Computed values

With PBEsol, we obtain for a (110)-oriented film of Fr3Bi intermetallic (~10 Å thick, outermost Fr replaced by Na) a work function of 2.86 eV.
Calculations on the (010) surface of V2Rh3 (Immm) (7.1 Å film) with HISS yield a work function of 4.44 eV.
Calculations on a (100) slab of monoclinic ZrPd6Au2 intermetallic (C2/m) (slab thickness = 16.8 Å) with r2SCAN yield a work function of 4.78 eV.
With r2SCAN, we obtain for a (110) slab of cubic BaMg3 intermetallic (Fm-3m) (slab thickness = 11.0 Å) a work function of 2.40 eV.